| Crystal | System | Theory | Remark | Result |
|---|---|---|---|---|
| the aqueous cleavage of the Sc-O bond of Sc(OH)2(H2O)-OSi(OH)3 (a cluster model of a silicate of Sc) by H2O2 (keeping its O-O bond) | 3 further explicit waters, etchant at 1 mol/L, a path on which the metal first binds the new group | ωB97M-V/SMD//B3LYP-D4 | this method missed its lab check; includes the metal's uptake of water; the metal may hold too few waters; forms with a further bridge, which can be much lower, were left out | electronic energy of the third intermediate relative to the separated reactants (with the bond whole and a new group other than water on the metal) -105.4 kJ/mol; electronic energy of the fourth transition state relative to the separated reactants (Sc-O breaks) -93.6 kJ/mol; electronic energy of the product complex relative to the separated reactants -115.2 kJ/mol |
| the aqueous cleavage of the Hf-O bond of HfF3-OSi(OH)3 (a cluster model of a silicate of Hf) by HF2⁻ | 3 further explicit waters, etchant at 1 mol/L, a path on which the metal first binds the new group | ωB97M-V/SMD//B3LYP-D4 | this method missed its lab check; includes the metal's uptake of water; the metal may hold too few waters; forms with a further bridge, which can be much lower, were left out | electronic energy of the third intermediate relative to the separated reactants (with the bond whole and a new group other than water on the metal) -214.2 kJ/mol; electronic energy of the fourth transition state relative to the separated reactants (Hf-O breaks) -193.2 kJ/mol |
| Si–O bond cleavage in Si(OH)3-OHf(OH)3 (hafnium silicate cluster model) by H3PO4 in aqueous solution | with 3 extra explicit water molecules and 1 M etchant, via an associative route | ωB97M-V/SMD//B3LYP-D4 | this method missed its lab check; includes the metal's uptake of water; the metal may hold too few waters; forms with a further bridge, which can be much lower, were left out | electronic energy of the third intermediate relative to the separated reactants (adduct) -111.1 kJ/mol; electronic energy of the fourth transition state relative to the separated reactants (Si-O breaks) -94.8 kJ/mol |
| HF-assisted hydrolysis of the Si-O bond of Si(OH)3-OH in aqueous solution | with 3 extra explicit water molecules and 1 M etchant, via an associative route | ωB97M-V/SMD//B3LYP-D4 | this method missed its lab check | electronic energy of the third intermediate relative to the separated reactants (adduct) -9.0 kJ/mol; electronic energy of the fourth transition state relative to the separated reactants (Si-O breaks and H transfer) -5.9 kJ/mol; electronic energy of the product complex relative to the separated reactants -44.2 kJ/mol |
| Si-O cleavage in Si(C6H5)(OH)2-OSiH3, a model cluster for a low-k film or a monolayer of silane, by HF(aq) accompanied by H3O⁺ | 3 additional explicit water molecules, 1 M preassociated etchant, associative pathway | ωB97M-V/SMD//B3LYP-D4 | this method missed its lab check | electronic energy of the third intermediate relative to the separated reactants (adduct) -48.7 kJ/mol; electronic energy of the fourth transition state relative to the separated reactants (Si-O breaks) -43.5 kJ/mol; electronic energy of the product complex relative to the separated reactants -68.2 kJ/mol |
| rupture of the Si–N bond of Si(NH2)(OH)2-N(SiH3)2 (a molecular model of silicon nitride) by the OH⁻ anion together with the N(CH3)4⁺ cation in water | 3 additional explicit water molecules, 1 M preassociated etchant, associative pathway | ωB97M-V/SMD//B3LYP-D4 | this method missed its lab check | electronic energy of the third intermediate relative to the separated reactants (adduct) -91.4 kJ/mol; electronic energy of the fourth transition state relative to the separated reactants (Si-N breaks and H transfer) -39.4 kJ/mol; electronic energy of the product complex relative to the separated reactants -105.7 kJ/mol |
| SiON wet-etch step in which H3PO4 and H3O⁺ jointly cleave the Si-O bond of the model cluster Si(NH2)(OH)2-OSiH3 in water | 3 additional explicit water molecules, 1 M preassociated etchant, associative pathway | ωB97M-V/SMD//B3LYP-D4 | this method missed its lab check | electronic energy of the third intermediate relative to the separated reactants (adduct) -101.2 kJ/mol; electronic energy of the fourth transition state relative to the separated reactants (Si-O breaks and H transfer) -51.5 kJ/mol; electronic energy of the fourth intermediate relative to the separated reactants (adduct) -124.2 kJ/mol; electronic energy of the fifth transition state relative to the separated reactants (H transfer) -81.6 kJ/mol; electronic energy of the fifth intermediate relative to the separated reactants (adduct) -88.3 kJ/mol; electronic energy of the sixth transition state relative to the separated reactants (Si-O breaks) -76.7 kJ/mol |